Crystal  Symmetry  Case  Theory  Calculated min. direct gap [eV]
CuGePS  R3m, no. 160  (11-20)-oriented surface, film thickness 9.3 Å  HISS  1.480
MgAg2TeSe4  Imma, no. 74  (110)-oriented surface, film thickness 5.6 Å  r2SCAN  1.105